Computed values

| Crystal | Space group | System | Functional | EA [eV] |
|---|---|---|---|---|
| Sr3Cu3(PO4)4 | C2/c | (10-1) surface, ending in SrO over O, P, O, O, Cu, O, PO, O, O, SrCu, O, O, PO, O, Cu, O, O, P, O, SrO, SrO, O, P, O, O, Cu, O and O, from the bulk band edges | HSE06 | 2.48 |
| kyanite-type Al2GeO5 | P-1 | (001) surface, ending in 2 O over Al, from the bulk band edges | r2SCAN | 3.26 |
| Ag2ZnSnS4 | I-42m | (101) surface, ending in S over Sn, from the bulk band edges | r2SCAN | 5.34 |
| InAgS$_{2}$ | Pna2$_{1}$ | (110) surface, top layer AgS, then AgS and InS, from the bulk band edges | HSE06 | 5.20 |
| Ba3NiTa2O9 | P-3m1 | (01-12) surface, ending in half a plane of O over Ba, from the bulk band edges | HSE06 | 1.47 |
| InSbSe$_{3}$ | Pnma | (103) surface, top layer Se, then Sb, Se, 2 Se, Se, InSe and Sb, from the bulk band edges | r2SCAN+rVV10 | 4.21 |
| delta′-SrSiO$_{3}$ | P2$_{1}$/c | (001) surface, top layer O, then SrO, from the bulk band edges | r2SCAN | 1.24 |
| C$_{10}$H$_{18}$O$_{4}$Sn$_{2}$ | P$\bar{1}$ | (01$\bar{1}$) surface, top layer H, then 2 H (out of 3 H), C, half a plane of H, Sn, HC, H (out of 3 H), C, H, 2 H and H, from the bulk band edges | r2SCAN+rVV10 | 1.30 |
| ZnGeAsP | I2$_{1}$2$_{1}$2$_{1}$ | (110) surface, top layer ZnGeP$_{2}$, then ZnGeAs$_{2}$, from the bulk band edges | HSE06 | 3.82 |
| KCaBe$_{2}$B$_{2}$O$_{6}$F | P$\bar{3}$1c | (11$\bar{2}$0) surface, top layer O, then O and O, from the bulk band edges | r2SCAN | 1.90 |
| CrRbO$_{3}$Cl | P2$_{1}$/c | (001) surface, top layer O, then RbCrCl, from the bulk band edges | HSE06 | 4.11 |
| AlGaF$_{6}$ | R$\bar{3}$ | (11$\bar{2}$0) surface, top layer half a plane of F, then half a plane of F and F, from the bulk band edges | HSE06 | 4.81 |
| La$_{2}$O$_{4}$ | C2/m | (201) surface, top layer O, then La, from the bulk band edges | r2SCAN | 0.98 |
| BeSiP$_{2}$ | I$\bar{4}$2d | (110) surface, top layer BeSiP$_{2}$, then BeSiP$_{2}$, from the bulk band edges | HSE06 | 4.16 |
| C$_{7}$H$_{12}$Li$_{2}$O$_{11}$S | P$\bar{1}$ | (1$\bar{1}$0) surface, top layer Li, then O and H, from the bulk band edges | HSE06 | 2.14 |
| stannite-type SnCoCu$_{2}$Se$_{4}$ | - | (112) surface, top layer 0.5 Se (out of 3 Se), then Cu$_{2}$CoSn, from the bulk band edges | HSE06 | 4.22 |
| tetragonal perovskite HfSrO$_{3}$ | - | (100) surface, top layer O, then SrHfO, from the bulk band edges | HSE06 | 1.46 |
| AlScCO | R$\bar{3}$m | (01$\bar{1}$2) surface, top layer Al, then O, from the bulk band edges | HSE06 | 2.36 |
| MgZnS2 | P-4m2 | (112) surface, ending in MgZnS2 over MgZnS2, from the bulk band edges | r2SCAN | 3.33 |
| NbInBaO$_{5}$ | C2/c | (110) surface, top layer O, then Ba, from the bulk band edges | r2SCAN | 2.47 |
| Cd2Mn3O8 | C2/m | (100) surface, ending in Cd over 4 O, from the bulk band edges | HSE06 | 2.83 |
| usovite (Al$_{2}$MgCaBa$_{2}$F$_{14}$) | - | (100) surface, top layer F, then Ba, from the bulk band edges | r2SCAN | -0.53 |
| SiAs$_{4}$Se$_{8}$ | F$\bar{4}$3m | (100) surface, top layer As$_{2}$Se$_{4}$, then Si, from the bulk band edges | HSE06 | 4.45 |
| LaBiAl2O6 | Imm2 | (130) surface, ending in half a plane of LaO over O, from the bulk band edges | r2SCAN | 1.91 |